DFT results

Task: estimate the PET-MAD-S 1.6 (machine-learned potential) result for the ZrW2MoN2(110) surface (No. 99) (6.4 Å thick film).
Answer: surface energy γ 2.0 J/m^2

Task: estimate the HSE06 result for the Ir3CuZn4(100) surface (No. 139) (8.4 Å thick film) (remark: doubtful: it includes the strain energy of another functional's geometry).
Answer: surface energy γ 1.7 J/m^2

Q: What does HSE06 give for the (010) surface of La2GaAl5 (Amm2) (9.9 Å film) (remark: doubtful: it includes the strain energy of another functional's geometry)?
A: The surface energy γ is 1.2 J/m^2.

Task: estimate the PBEsol result for the CrRh2(10-10) surface (No. 189) (6.1 Å thick film).
Answer: surface energy γ 2.8 J/m^2

Q: What does MS-B86bl give for the NaLiZnTe2(11-20) surface (No. 156) (6.6 Å thick film) (remark: doubtful: it includes the strain energy of another functional's geometry)?
A: The surface energy γ is 0.2 J/m^2.

Task: estimate the LDA result for the CdHgOSe(100) surface (No. 29) (13.4 Å thick film) (remark: doubtful: it includes the strain energy of another functional's geometry).
Answer: surface energy γ 0.5 J/m^2

Task: estimate the TM result for the Sn5Se4(010) surface (No. 14) (11.4 Å thick film) (remark: doubtful: it includes the strain energy of another functional's geometry).
Answer: surface energy γ 0.4 J/m^2

Q: What does PBEsol+D3(BJ) give for the ordered Cd0.5Zn0.5Te(110) surface (No. 26) (3.8 Å thick film) (remark: doubtful: it includes the strain energy of another functional's geometry)?
A: The surface energy γ is 0.4 J/m^2.

Task: estimate the PBEsol result for the Sr4BiTe2Br(100) surface (No. 139) (9.9 Å thick film).
Answer: surface energy γ 0.3 J/m^2

Task: estimate the WC result for the (100) surface of InGa4P4Sb (Imm2) (6.0 Å film) (remark: doubtful: it includes the strain energy of another functional's geometry).
Answer: surface energy γ 0.8 J/m^2

Task: estimate the r2SCAN result for the (111) surface of Pd3Cu (Pm-3m) (11.0 Å film).
Answer: surface energy γ 1.5 J/m^2

Task: estimate the r2SCAN result for the BaSr2Ca3(110) surface (No. 123) (6.5 Å thick film) (remark: doubtful: the cells may differ in a second way, such as a distortion that only some of them made, so their differences needn't come from the stated change).
Answer: surface energy γ 0.4 J/m^2